Computed values

## non-crystalline InGaZnO$_{4}$ formed by cooling at 3 kelvin per picosecond, O atom (bonded to 1 In and 2 Ga; 3.18 Å from the defect) at interstitial H (charge +1; as a hydroxyl; nearest metals Ga at 2.3 Å, Ga at 2.6 Å, In at 2.8 Å, In at 3.1 Å and In at 3.1 Å)
HSE06 on r2SCAN geometries results
remark: such values missed their lab check; a learned potential made the glass
¹⁷O quadrupole coupling C_Q (eQV_zz/h): 3.89 MHz